Simulation summary

| formula | case | theory | remark | result |
|---|---|---|---|---|
| Al on Hf's site in a stack of monoclinic HfO2(010) between TiN(001) electrodes with 7.5 more O per nm² | 5.8 Å from the electrode's outer plane at interface 1, in the monoclinic HfO2, at a site bonded to 7 O, 9.4×10¹³ per cm² | LAK | one site in one model; not checked against measurements | formation energy at the electrode's Fermi level, against fcc Al and hcp Hf 1.93 eV |
| F_O defect in an a-HfO$_2$/a-SiO$_2$ stack between TiN(001) electrodes with 1.7 surplus O/nm² | 9.0 Å from the electrode's outer plane at interface 2 (with the amorphous SiO2) and 1.8 Å from the boundary between the oxides, in the amorphous SiO2, at a site bonded to 2 Si, 8.6×10¹³ per cm² | LAK | one site in one model; includes a wider rearrangement of the stack; a lone defect's would differ; not checked against measurements | E$_f$(E$_F$,electrode) relative to molecular F$_2$ and molecular O$_2$ 1.75 eV |
| Sr_Al in the Mo(110)/a-Al$_2$O$_3$/Mo(110) stack with 6.2 excess O per nm² | 2.4 Å from the electrode's outer plane at interface 1, at a site bonded to 5 O, 8.9×10¹³ per cm² | LAK | one site in one model; not checked against measurements | formation energy at the electrode's Fermi level (against fcc Sr and fcc Al) 1.90 eV |